ScGaAl2N4 (Cm); SevenNet-l3i5+D3(BJ) (machine-learned potential); energy of formation: -1.29 eV per atom
AlIn<sub>4</sub>Sb<sub>5</sub> (R3m, no. 160); r²SCAN; energy of formation: -0.24 eV per atom
GeSbSe<sub>3</sub> (R-3, no. 148); PBEsol+D3(BJ); energy of formation: -0.23 eV per atom
BiBr<sub>2</sub>H (P6<sub>3</sub>/mmc, no. 194); r2SCAN+D3(BJ); energy of formation: -0.51 eV per atom
AlGaSrTe<sub>4</sub> (I222, no. 23); GGA-PBEsol; energy of formation: -0.76 eV per atom
Al<sub>2</sub>AsBi<sub>4</sub>Ga<sub>3</sub> (Imm2, no. 44); HSE; energy of formation: -0.10 eV per atom
InLaSe<sub>2</sub> (Pmn2<sub>1</sub>, no. 31); AM05; energy of formation: -1.34 eV per atom
BaCoLa<sub>2</sub> (R3m, no. 160); GGA-PBEsol; energy of formation: -0.03 eV per atom